Calculations on TlVS2O8 (space group C2/m) with PET-OMat-S (machine-learned potential) yield a bulk modulus K of 34 GPa.
With DFT-HSE06, we obtain for RaO (space group P6_3mc) a bulk modulus K of 36 GPa.
With PET-OMAD-S (machine-learned potential), we obtain for Rb2O (space group Pnma) (cell parameters taken from K2O) a bulk modulus K of 54 GPa.
With DFT-HSE06, we obtain for LaYCu2O4 (space group P-3m1) a bulk modulus K of 116 GPa.